amorphous In2O3, O atom (bonded to 4 In; to 3 In without the defect; 2.83 Å from the defect) at an O vacancy holding one H (charge -1; as H on metal; the missing O was bonded to 3 In; nearest metals In at 2.1 Å, In at 2.4 Å, In at 2.5 Å, In at 3.2 Å and In at 3.6 Å) by DFT-r2SCAN (remark: such values missed their lab check; a learned potential made the glass; it may ionize in a larger cell; metals trap two of the electrons, and in HSE06 such forms are almost never as stable as charge +1; includes a lasting rearrangement of the glass) → ¹⁷O quadrupolar coupling constant C_Q 3.38 MHz, quadrupolar asymmetry parameter ηQ 0.57
polar orthorhombic Hf0.5Zr0.5O2 (space group 29) with cation-site Sc at 6.25% and compensating O vacancies on 1.56% of the O sublattice, biaxially strained (+1%) (001) film, single Hf15Zr15Sc2O63 SQS, coherent polarization reversal by exchange of the polar and nonpolar spacer layers by HSE06 on r²SCAN+rVV10 geometries → theoretical energy band gap (at the transition state) 5.07 eV
cleavage of chlorine from surface-bound MoOCl, with MoO and Cl both staying adsorbed, on tetragonal MoSi2(112) terminated by silicon by harmonic transition-state theory on r²SCAN+rVV10//rev-vdW-DF2 (remark: the same calculation in rev-vdW-DF2 missed its lab check on barriers) → log10 of the forward rate coefficient in s⁻¹ at 200 °C 3.5, log10 of the forward rate coefficient in s⁻¹ at 300 °C 5.1, log10 of the forward rate coefficient in s⁻¹ at 400 °C 6.2, log10 of the reverse rate constant in s⁻¹ at 300 °C, per site at unit coverages 6.5
Ir(CH2CHCH2)(CO)(ads) → Ir(CO)(ads) + CH2CHCH2(ads) on mixed-terminated (Al/Ir) IrAl(110) by harmonic transition-state theory on optB88-vdW//rev-vdW-DF2 (remark: the same calculation in rev-vdW-DF2 missed its lab check on barriers) → log10 of the forward rate coefficient in s⁻¹ at 200 °C 0.0, log10 of the forward rate coefficient in s⁻¹ at 300 °C 2.2, log10 of the forward rate coefficient in s⁻¹ at 400 °C 3.7, log10 of the reverse rate constant in s⁻¹ at 300 °C, per site at unit coverages 5.7
amorphous Ta2O5 with 4.7 OH per nm², MoO2Cl2 adsorbed on a full inhibitor layer of butanethiol (bound by BuSH + OH* → C4H9S* + H2O; 3.1 per nm²), less one molecule per cell,, 1.27 nm² cell by transition-state theory on rev-vdW-DF2//r²SCAN+rVV10 (remark: not checked against measurements; one patch of a glass that a learned potential made; the slab has a lower form; with estimated vibrations) → activation energy for molecular desorption from the Arrhenius equation at 400 °C 0.72 eV, log10 k_des (k_des in s⁻¹) for desorption of the intact molecule at 250 °C 10.6, log10 k_des (k_des in s⁻¹) for desorption of the intact molecule at 400 °C 12.1, log10 k_des (k_des in s⁻¹) for desorption of the intact molecule at 550 °C 13.1
gaseous CuCp(thf)⁻, doublet, in loosely held pieces, anion of: (cyclopentadienyl)(tetrahydrofuran)copper by ωB97X-D3(BJ) (remark: the ion is at best metastable) → Hirshfeld charge on Cu -0.15 e, unpaired spin population on copper from Hirshfeld analysis 0.82
the gas-phase dissociative ionization e⁻ + Ti(OMe)3(SMe) → Ti(OMe)3⁺ + SMe + 2 e⁻ by ωB97M-V//ωB97X-D3(BJ) (remark: not checked against measurements) → reaction threshold energy from thermochemistry at 0 K 9.48 eV
Chevrel-phase TlMo6S8, geometry optimized at the r²SCAN level by r²SCAN with spin–orbit coupling + Boltzmann transport with a constant mean free path (remark: the same calculation in r2SCAN missed its lab check) → nH(295 K) from the magnitude of the mean Hall coefficient 0.801 ×10²² cm⁻³, Hall mobility at 295 K divided by the mean free path in nm 1.84 cm²/Vs
In-Zn-O in the amorphous phase (In:Zn at. ratio 1:3), hydroxyl's O at interstitial H (charge +1) by r²SCAN ΔSCF (remark: a learned potential made the glass; some sites include a lasting rearrangement of the glass) → O 1s binding energy shift scatter (1σ, 15 sites) 0.33 eV
the gas-phase reaction [AlCl2(NMe2)]2 → 2 AlCl2(NMe2) by PBE0-D3(BJ) (remark: not checked against measurements) → dissociation enthalpy at 298 K 276.2 kJ/mol, reaction entropy at 298 K and 1 bar 215 J/(mol K)
the reaction Ru(EtCp)(dmpd)* → Ru(dmpd)* + (EtCp)* on Ru(0001) precovered with 0.6 (EtCp) per nm², 1.59 nm² cell, dmpd: 2,4-dimethylpentadienyl by harmonic transition-state theory on rev-vdW-DF2 (remark: this method missed its lab check on clean surfaces' barriers; DFT didn't follow the whole path; the saddle is mainly another motion than the bond's breaking; may be too fast, as any rise to the separated fragments isn't counted) → log10 of the forward rate coefficient in s⁻¹ at 200 °C 2.5, log10 of the forward rate coefficient in s⁻¹ at 300 °C 4.4, log10 of the forward rate coefficient in s⁻¹ at 400 °C 5.7
a-SiOₓ (x = 1.5, Si44O66 model), one H2 molecule, diffusion bottleneck of a single cell, in an Si7O7 ring, centered 2.29 Å from the closest atom of the guest-free glass, closest contact d(H–O) = 2.36 Å by rev-vdW-DF2 on r²SCAN+rVV10 geometries (remark: not checked against measurements; the glass is a bond-switching model) → activation energy for permeation, from the gas phase to the top of the easiest path through the glass 0.36 eV, diffusion activation energy ED (maximum along the most favourable pathway through the glass, measured from the most stable site) 0.50 eV